Computed values

| crystal | case | method | remark | adsorption energy before reaction (negative if bound) [eV] | reaction energy (from the separated reactants to the separated products) [eV] | reaction energy (from the separated reactants to the adsorbed products, before desorption) [eV] | desorption energy of the gaseous product [eV] |
|---|---|---|---|---|---|---|---|
| Si(100)-(2×1) with H-Si-Si-H surface dimers | reaction Si-H* + SiH(NMe2)3 → Si-SiH(NMe2)2* + HNMe2 (ligand exchange on a hydrogen-ended surface), periodic surface cell, 1.18 nm² | rev-vdW-DF2//r2SCAN+rVV10 | not checked against measurements | -0.53 | 0.08 | -0.23 | 0.31 |